Simulation summary

formula, symmetry, case, functional, electronic density of states near the Fermi level (within about 0.4 eV) [states/eV per atom], spin polarization ratio near the Fermi energy [%], M_tot per cell [μB], largest on-site spin moment [μB]
HfVS2Te2, P2/m, "As substituting for Te, 1 in 8", HSE06+D3(BJ), 0.304, 31.71, 5.492, 1.734